Calculated properties

DFT (PBE) gives a (001) film of CoAl2 (thickness: approx. 8 Å) (remark: doubtful) a workfunction of 3.40 eV.
SCAN predicts that the HfTiN2(100) surface [#129] (film thickness 9.4 Å) has a workfunction of 3.50 eV.
DFT (PBEsol) predicts that the NbMo5(010) surface [#65] (film thickness 6.7 Å) has a workfunction of 4.81 eV.
DFT (LDA) gives the Li2MnCoAs2(001) surface [#115] (film thickness 18.7 Å) (remark: doubtful) a workfunction of 3.16 eV.
DFT (PBEsol) predicts that V_Te^{0} (next to 4 Te and 2 Y) in a sheet of LaYTe6 (32 atoms/cell) (remark: doubtful) has a workfunction of 4.99 eV.
DFT (r2SCAN) gives the (010) surface of WMoO5 [Amm2] (3.7 Å film) a workfunction of 4.86 eV.
DFT (PBE) predicts that the CoCuSbAs(11-20) surface [#156] (film thickness 5.7 Å) has a workfunction of 4.41 eV.
DFT (PBE) gives the Heusler TiCo2Sn(110) surface [#225] (film thickness 4.3 Å) a workfunction of 4.09 eV.
DFT (PBEsol) gives the (11-20) surface of Ni2AsBi [P-6m2] (3.8 Å film) a workfunction of 4.15 eV.
DFT (PBE) predicts that a (110) film of LaC2 (t ≈ 14 Å, outermost La atoms replaced with Ce) has a workfunction of 2.59 eV.
DFT (PBE) predicts that a (001) film of NiFe (thickness ≈ 9 Å, indexed as {110} in the underlying cubic cell, Ru substituted for the outermost Fe) has a workfunction of 4.47 eV.
When PtSi (Pnma) is measured, the work function is 5.4 eV (approximate mid-value of reported values). DFT (PBEsol) predicts that the orthorhombic PtSi(001) surface [#62] (film thickness 5.9 Å) has a workfunction of 4.74 eV.
Experimentally, Sn (I41/amd) has a work function of 4.4 eV ((100) face). DFT (PBEsol) gives the Sn(100) surface [#74] (film thickness 11.5 Å) a workfunction of 3.97 eV.
DFT (LDA) predicts that the (001) surface of W2Re [Fmmm] (6.6 Å film) has a workfunction of 5.12 eV.
DFT (PBEsol) predicts that a (0001) film of WSi2 (about 9 Å thick, with Mo for the outermost W) has a workfunction of 4.27 eV.
rev-vdW-DF2 gives a sheet of CdI2-type FeBr2 (layer number N = 1) a workfunction of 5.41 eV.